Simulation summary

[r²SCAN] Ti2MnRu (P4/mmm): Ti–Mn nearest-neighbor distance = 2.62 angstrom, Ti–Ru nearest-neighbor distance = 2.64 angstrom
[r²SCAN] La-Ir-Al compound LaIr2Al2 (I4/mmm): rigidity modulus = 26.3 GPa, tensile modulus = 74.1 GPa, Poisson ratio = 0.41, mass per unit volume = 10.1 g/cm^3, bulk modulus = 134 GPa, universal anisotropy factor AU = 0.75
[r²SCAN] VCrAlC (vanadium chromium aluminum carbide) (P-6m2): size of the Cr NMR quadrupolar coupling CQ = 3.30 MHz, highest pure quadrupole resonance frequency of chromium = 1.68 MHz, carbon electric field gradient (Vzz) = 0.22 ×10²¹ V/m², carbon electric field gradient (EFG) asymmetry parameter = 0.78
[r²SCAN] CeAgPa2O8 (cerium silver protactinium oxide) (F222): volume per atom = 13.2 Å^3/atom
[r²SCAN] Zr2SbP (P63/mmc): optical dielectric constant (real part, 633 nm) = 5.4, imaginary permittivity ε″ at 633 nm = 16
[r2SCAN+rVV10] Sr2Sb3 (strontium antimonide) (P21/c): conduction-band effective mass = 0.34 mₑ
[r²SCAN] La-Co-Ru compound La8Co2Ru (C2/m): La-5d N(EF) per eV per La atom = 0.79, La-4f N(EF) per eV per La atom = 0.077, Co-3d N(EF) per eV per Co atom = 0.32, Ru-4d N(EF) per eV per Ru atom = 0.31
[HSE06] Ca2Sc2Sn2O (calcium scandium tin oxide) (I4/mmm): theoretical fundamental gap including spin–orbit effects = 0.00 eV
[r²SCAN] Ba-Au-In compound BaAu4In3 (P4/mmm): average QTAIM charge of Ba = 1.38 e, average QTAIM charge of Au = -0.73 e, average QTAIM charge of In = 0.52 e
[r²SCAN] K2Am3O6 (potassium americium oxide) (C2/m): magnitude of the spin contribution to the americium magnetic moment in the presence of SOC = 4.97 Bohr magnetons, net spin moment μS from a spin-orbit calculation = 16.50 μB per formula unit
[r²SCAN] Sc2MgRh4In (R-3m): optical dielectric constant (real part, 633 nm) = -4.7, imaginary permittivity ε″ at 633 nm = 12
[HSE06] Ba2Sb2Te (I4/mmm): theoretical VBM–CBM gap = 0.00 eV